NiPt (10-10) (No. 166), 6.3 Å slab by PET-OMat-S (machine-learned potential) => γ<sub>surf</sub> 2.10 J/m²
NaLiSe (F-43m), (110) surface, 13.8 Å film by DFT (PBE) (remark: doubtful: the cells may differ in a second way, such as a distortion that only some of them made, so their differences needn't come from the stated change) => γ<sub>surf</sub> 0.26 J/m²
KAlF4 (I-4m2), (100) surface, 18.3 Å film by PW91 (remark: doubtful: it includes the strain energy of another functional's geometry) => γ<sub>surf</sub> 0.24 J/m²
Ag<sub>2</sub>Ni<sub>3</sub>Sn<sub>2</sub> (001) (No. 12), 14.9 Å slab by DFT (PBE) (remark: doubtful: it includes the strain energy of another functional's geometry) => γ<sub>surf</sub> 1.15 J/m²
SnGeSeTe (110) (No. 99), 5.9 Å slab by DFT (PBEsol) => γ<sub>surf</sub> 0.18 J/m²
HfW (110) (No. 221), 11.6 Å slab by DFT (PBEsol) => γ<sub>surf</sub> 2.32 J/m²
lanthanum copper oxyselenide (100) (No. 129), 6.0 Å slab by vdW-DF-C09 => γ<sub>surf</sub> 1.14 J/m²
B1 cadmium oxide (001), 11.9 Å slab by DFT (PBEsol) (remark: doubtful: it includes the strain energy of another functional's geometry) => γ<sub>surf</sub> 0.75 J/m²; vs expt.: CdO (Fm-3m): mean surface energy 0.5 J/m² (rough surface enthalpy from heat of dissolution of powder, heat of solution calorimetry)
InGaAlBSb<sub>4</sub> (010) (No. 8), 6.4 Å slab by DFT (LDA) (remark: doubtful: it includes the strain energy of another functional's geometry) => γ<sub>surf</sub> 0.52 J/m²
9R-zinc sulfide (11-20), 3.8 Å slab by PET-OMat-S (machine-learned potential) => γ<sub>surf</sub> 0.30 J/m²
W<sub>4</sub>Cr (0001) (No. 166), 4.5 Å slab by DFT (PBE) => γ<sub>surf</sub> 3.64 J/m²
TaWO<sub>4</sub> (100) (No. 65), 10.5 Å slab by DFT (PBE) => γ<sub>surf</sub> 1.39 J/m²
Zn<sub>2</sub>CdS<sub>3</sub> (100) (No. 36), 11.9 Å slab by DFT (PBEsol) (remark: doubtful: it includes the strain energy of another functional's geometry) => γ<sub>surf</sub> 0.53 J/m²
Al6P3As2Sb (C2), (100) surface, 6.0 Å film by SevenNet-0 (machine-learned potential) => γ<sub>surf</sub> 0.72 J/m²
Ti3CN2 (P-3m1), (10-10) surface, 10.4 Å film by DFT (LDA) (remark: doubtful: it includes the strain energy of another functional's geometry) => γ<sub>surf</sub> 3.73 J/m²
α-iron (001), 7.1 Å slab by PET-OMat-S (machine-learned potential) => γ<sub>surf</sub> 2.67 J/m²; vs expt.: Fe (Im-3m): mean surface energy 1.95 J/m² (in ultra high vacuum or helium)